* PbSe [Fm-3m], cleavage on the (111) plane, cut between atomic planes 1.78 Å apart, with Se outermost on one side and Pb on the other: r²SCAN largest magnetic moment on any atom after rigid separation by 2.6 Å 0.20 μ_B, largest magnetic moment on any atom after rigid separation by 3.6 Å 0.27 μ_B
* CoCp(CO)2 adsorbed on Si(111), with one Cl on each top Si atom, 0.87 intact molecules per nm²: ωB97M-V//r²SCAN+rVV10 (remark: not checked against measurements) energy of adsorption, negative when adsorption is favorable -0.47 eV
* clean Si(001)-(2×1) under +3.0% biaxial strain, reaction S (adatom) + Si (top layer) → S (top layer) + Si (adatom) (an adatom's exchange into the top layer), in-plane supercell area 2.51 nm²: transition-state theory on rev-vdW-DF2//r²SCAN+rVV10 (remark: not checked against measurements; a bare dimer is flat rather than buckled in some state; a lower path may exist; a structure isn't fully relaxed; on this stretched face a flat dimer may be lower) log₁₀ of the first-order rate constant for crossing the barrier from an intermediate, in s⁻¹, at 400 °C -1.2, log₁₀ of the first-order rate constant for crossing the barrier from an intermediate, in s⁻¹, at 600 °C 2.1, log₁₀ of the first-order rate constant for crossing the barrier from an intermediate, in s⁻¹, at 800 °C 4.2, log₁₀ of the first-order rate constant for crossing the barrier from an intermediate, in s⁻¹, at 1000 °C 5.7
* tetragonal ZrSiO4 [I41/amd], O-site F complexed with O-site F, charge +1, spin 1/2, about C2 symmetry, nucleus: Si with 4 O at 1.61 to 1.63 Å, 3.6 Å from the atom with the most spin, mean of 2 alike: DD-PBE0 on HSE06 geometries (remark: this charge is never the stable one; the isotropic part lacks core polarization) isotropic hyperfine constant a(²⁹Si) 0.34 MHz, A_dip(²⁹Si) (A∥ = A_iso + 2A_dip) -0.57 MHz